First-principles data

compound, space group, case, theory, result
Ga1 Mg1 Mo1 O4, Imma, at T = 600 K, r2SCAN+U, force from third-order IFCs as % of that from second-order IFCs at classical thermal displacements 23; four-phonon percentage of the total scattering rate of heat-carrying phonons 6; percentage of lattice thermal conductivity from wave-like tunnelling 4
Cs2 Ge3 O9 Sn1, P63/m, at T = 600 K, r2SCAN, force from third-order IFCs as % of that from second-order IFCs at classical thermal displacements 23; four-phonon percentage of the total scattering rate of heat-carrying phonons 31; percentage of lattice thermal conductivity from wave-like tunnelling 49
B6 Bi1 Fe1 O18 Sr6, R-3, at T = 300 K, r2SCAN+U, force from third-order IFCs as % of that from second-order IFCs at classical thermal displacements 14; four-phonon percentage of the total scattering rate of heat-carrying phonons 14; percentage of lattice thermal conductivity from wave-like tunnelling 33
In7AlSb8, F-43m, at 300 K, r2SCAN+rVV10, force from third-order IFCs as % of that from second-order IFCs at classical thermal displacements 19; four-phonon percentage of the total scattering rate of heat-carrying phonons 21